Calculated properties

TiFeCuIn in F-43m
functional: AM05
remark: not the ground state
volume: 14.3 Å³/atom

InCu$_2$BTeSe$_3$ in P1, No. 1
functional: DFT (r2SCAN)
electron effective mass: 0.11 m_e

V3Cu2 in I4/mmm
functional: r2SCAN+SOC
density of states within about 0.4 eV of the Fermi level: 0.722 states/eV per atom

AgKF$_2$ in P6$_3$/mmc, No. 194
functional: DFT (r2SCAN)
remark: without LO-TO splitting
highest zone-center phonon: 350 cm-1